{"formula": "FrLuO2", "sg": "No. 194", "xc": "DFT-r2SCAN", "hole effective mass in the ab plane [m₀]": 2.4, "hole effective mass along c [m₀]": 0.62}
{"formula": "UO2(SeO3)", "sg": "P21/m", "xc": "r²SCAN+rVV10", "in-plane m_e* [m₀]": 28, "electron effective mass m_n* (density of states) [m₀]": 24, "N_c at room temperature [cm⁻³]": 3e+21, "spacing of the two lowest CBs [eV]": 0.00, "m_h* [m₀]": 3.0, "intralayer hole effective mass [m₀]": 2.6}